Calculated properties

1. Bi2Sr2O7 (space group Fd-3m, #227): BEEF-vdW (remark: the magnetic order is undecided) maximum on-site magnetic moment 0.32 Bohr magnetons, magnetisation μ0M 0.02 T, magnitude of the spin polarization at the Fermi level 85 %, FM stabilisation energy against the most favourable competing order -1 meV per magnetic atom
2. CsTi3O3 (space group C2/m): DFT (r2SCAN) average volume per atom 24.4 Å^3/atom
3. AgPH2 (space group P3121): DFT (r2SCAN) magnetization M 0.00 Bohr magnetons per atom
4. Ga2Sc3 (space group P4/mbm, #127), nonmagnetic calculation: DFT (r2SCAN) heat of formation -0.60 eV per atom
5. potassium tetrasilicate (space group P-1, #2): DFT (r2SCAN) magnetization M 0.00 Bohr magnetons per atom
6. PaAlO4 (space group I4_1/amd, #141): DFT (r2SCAN) heat of formation -3.61 eV per atom
7. TaBiSr2O6(1 0 0) surface (space group P2_1/c, #14), against: Si: r²SCAN+rVV10 (remark: about 0.6 eV less on a face of like energy) VBM depth below vacuum (semi-local functional) 4.44 eV, electron affinity χ from a semilocal functional 1.66 eV
8. BaCs2Te2 (space group P-3m1, #164): hybrid DFT (HSE06) calculated electronic band gap 2.79 eV